Computed values

Formula, Space group, Case, Functional, Remark, Result
diamond-cubic Ge, Fd-3m, "P-Bi pair (P_Ge–Bi_Ge), measured cell parameters, net charge +1, electron spin 1/2, defect symmetry close to Cs", DD-PBE0 on HSE06 geometries, this charge is never the stable one, total spin-up minus spin-down population of the Bi atoms 0.11 electrons; total spin-up minus spin-down population of the Ge atoms 0.70 electrons; total spin-up minus spin-down population of the P atoms 0.19 electrons
hexagonal La2O3, P-3m1, "Bi on La's site, charge +1, spin 1/2, about C3v symmetry", HSE06, this charge is never the stable one, total spin-up minus spin-down population of the Bi atoms 0.19 electrons; total spin-up minus spin-down population of the La atoms 0.00 electrons; total spin-up minus spin-down population of the O atoms 0.80 electrons